Computed values

r²SCAN+rVV10 run on triclinic IrTeF7 (P1) finished: volume = 14.5 Å³ per atom
r2SCAN run on Mg3Ru2In5 (P1) finished: volume = 20.9 Å³ per atom
r²SCAN+rVV10 run on trigonal NiPd2 (P-3m1) finished: volume = 13.6 Å³ per atom
r2SCAN run on tetragonal BaOs2O6 (P4/m) finished: formation energy = -1.64 eV per atom
r²SCAN+U run on orthorhombic NaV(PO4)F (Pna2_1) finished: formation energy = -2.69 eV per atom
r2SCAN run on Nb6NiCu (Pm-3), (201) surface finished: surface energy = 2.47 J/m²
r2SCAN run on tetragonal ZrFeSi (P4/nmm) finished: largest atomic moment = 2.58 μB, magnetisation = 0.59 T, size of the spin polarisation at Fermi level = 9 %, lead of parallel spins over the best other order = 17 meV per magnetic atom
r²SCAN+U run on trigonal NaFe5O8 (P-3c1) finished: shear modulus = 60 GPa, Young's modulus = 153 GPa
r2SCAN run on cubic VPd6Tl (Fm-3m) finished: volume = 15.7 Å³ per atom
r²SCAN+rVV10 run on monoclinic Tm5OsTe4 (C2/m) finished: volume = 27.5 Å³ per atom
r2SCAN run on BaZrNbSe5 (C2/m) (remark: the magnetic order is undecided) finished: largest atomic moment = 0.62 μB, magnetisation = 0.05 T, size of the spin polarisation at Fermi level = 81 %, lead of parallel spins over the best other order = 0.0 meV per magnetic atom
r²SCAN+rVV10 run on cubic SrAu (Pm-3m) finished: net magnetic moment = 0.00 μB per atom